Calculated properties

Ca6AgGa5 [Cmmm], (010) surface, 15.3 Å film by DFT (PBEsol) => average distance from each atom to its closest neighbor 3.050 Å, distance between the top and bottom atomic planes of the slab 13.18 Å, separation of the closest pair of atoms 3.026 Å
ScSeS [C2/m, monoclinic], (110) slab, thickness t = 14.5 Å by hybrid DFT (HSE06) => average distance from each atom to its closest neighbor 2.459 Å, distance between the top and bottom atomic planes of the slab 13.40 Å, separation of the closest pair of atoms 2.351 Å
Fe2CuS3 [Pnma, orthorhombic], (010) slab, thickness t = 14.4 Å by DFT (r2SCAN) => average distance from each atom to its closest neighbor 2.145 Å, distance between the top and bottom atomic planes of the slab 13.86 Å, separation of the closest pair of atoms 2.112 Å
perovskite TiGdO3, (001) slab, thickness t = 8.0 Å by DFT (PBEsol) => average distance from each atom to its closest neighbor 1.990 Å, distance between the top and bottom atomic planes of the slab 7.045 Å, separation of the closest pair of atoms 1.810 Å
HgNa2K2As2 [R-3m, rhombohedral], (11-20) slab, thickness t = 8.0 Å by hybrid DFT (HSE06) => average distance from each atom to its closest neighbor 2.827 Å, distance between the top and bottom atomic planes of the slab 6.116 Å, separation of the closest pair of atoms 2.471 Å
LaBS3 [P21/m], (100) surface, 5.0 Å film by hybrid DFT (HSE06) => average distance from each atom to its closest neighbor 2.009 Å, distance between the top and bottom atomic planes of the slab 3.520 Å, separation of the closest pair of atoms 1.793 Å
Al2Ag5 [R-3m, rhombohedral], (10-11) slab, thickness t = 5.0 Å by DFT (r2SCAN) => average distance from each atom to its closest neighbor 2.665 Å, separation of the closest pair of atoms 2.584 Å
Au2Sr3Ge2, slab model of the (001) surface, thickness: approx. 14 Å, indexing: ordered cell, substitution: Ca for outermost Sr by DFT (PBEsol) => average distance from each atom to its closest neighbor 2.790 Å, separation of the outermost nuclei along the surface normal 12.22 Å, distance from a substituent to the closest unsubstituted atom of the slab 3.018 Å
VHf2S4Te2 [C2/m, monoclinic], two-dimensional structure, layer count 1 by rVV10 => average distance from each atom to its closest neighbor 2.577 Å, separation of the outermost nuclei along the surface normal 3.791 Å, unit-cell edge length a 3.575 Å, lattice parameter b 19.31 Å
ordered In0.2Ga0.8As0.4Sb0.6 [R3m, rhombohedral], (11-20) slab, thickness t = 8.5 Å by DFT (r2SCAN) => average distance from each atom to its closest neighbor 2.557 Å, distance between the top and bottom atomic planes of the slab 7.160 Å, separation of the closest pair of atoms 2.419 Å
SnMoSe3Te [Pm], sheet, 1 layer by r2SCAN+rVV10 => average distance from each atom to its closest neighbor 2.609 Å, separation of the outermost nuclei along the surface normal 3.635 Å, unit-cell edge length a 3.496 Å, lattice parameter b 6.679 Å
Al2NiTb [Cmcm, orthorhombic], (001) slab, thickness t = 6.8 Å by DFT (PBEsol) => average distance from each atom to its closest neighbor 2.504 Å, distance between the top and bottom atomic planes of the slab 5.853 Å, separation of the closest pair of atoms 2.421 Å
BaMnAs2O8 [C2/m], (100) surface, 12.1 Å film by DFT (r2SCAN) (remark: not the ground state) => average distance from each atom to its closest neighbor 1.777 Å, distance between the top and bottom atomic planes of the slab 11.66 Å, separation of the closest pair of atoms 1.667 Å
SrGeOSe2 [P2_12_12_1, orthorhombic], (100) slab, thickness t = 4.6 Å by hybrid DFT (HSE06) => average distance from each atom to its closest neighbor 2.170 Å, distance between the top and bottom atomic planes of the slab 3.474 Å, separation of the closest pair of atoms 1.846 Å
AgMo3 [Cmmm, orthorhombic], (010) slab, thickness t = 4.3 Å by DFT (r2SCAN) => average distance from each atom to its closest neighbor 2.564 Å, distance between the top and bottom atomic planes of the slab 2.474 Å, separation of the closest pair of atoms 2.407 Å
SnAg2Ba2, slab model of the (010) surface, thickness: approx. 13 Å, indexing: ordered cell, substitution: Zn for outermost Ag by DFT (PBEsol) => average distance from each atom to its closest neighbor 3.015 Å, separation of the outermost nuclei along the surface normal 11.26 Å, distance from a substituent to the closest unsubstituted atom of the slab 2.748 Å
CeAgSi2 [Cmcm], (001) surface, 8.3 Å film by DFT (PBEsol) => average distance from each atom to its closest neighbor 2.553 Å, distance between the top and bottom atomic planes of the slab 6.262 Å, separation of the closest pair of atoms 2.329 Å
AuCa2Sr [Pnma, orthorhombic], (010) slab, thickness t = 14.9 Å by DFT (r2SCAN) => average distance from each atom to its closest neighbor 3.061 Å, distance between the top and bottom atomic planes of the slab 13.72 Å, separation of the closest pair of atoms 2.990 Å
Fe5Co4 [I4/mmm], (110) surface, 11.9 Å film by DFT (PBEsol) => average distance from each atom to its closest neighbor 2.396 Å, distance between the top and bottom atomic planes of the slab 9.897 Å, separation of the closest pair of atoms 2.339 Å
TiV2C2 [R-3m], (11-20) surface, 5.9 Å film by DFT (r2SCAN) => average distance from each atom to its closest neighbor 1.954 Å, distance between the top and bottom atomic planes of the slab 4.484 Å, separation of the closest pair of atoms 1.874 Å
ordered In0.5Ga0.5Te [I4/mcm, tetragonal], (101) slab, thickness t = 10.4 Å by DFT (PBEsol) => average distance from each atom to its closest neighbor 2.736 Å, distance between the top and bottom atomic planes of the slab 8.924 Å, separation of the closest pair of atoms 2.494 Å
AuNa2RbO2 [Pnnm, orthorhombic], (010) slab, thickness t = 10.1 Å by hybrid DFT (HSE06) => average distance from each atom to its closest neighbor 2.242 Å, distance between the top and bottom atomic planes of the slab 9.603 Å, separation of the closest pair of atoms 2.001 Å
ordered CdSn0.5Si0.5P2 [I-4, tetragonal], (100) slab, thickness t = 14.4 Å by hybrid DFT (HSE06) => average distance from each atom to its closest neighbor 2.361 Å, distance between the top and bottom atomic planes of the slab 14.37 Å, separation of the closest pair of atoms 2.236 Å
AgAu [Pmma, orthorhombic], (001) slab, thickness t = 10.0 Å by DFT (r2SCAN) => average distance from each atom to its closest neighbor 2.844 Å, distance between the top and bottom atomic planes of the slab 8.168 Å, separation of the closest pair of atoms 2.834 Å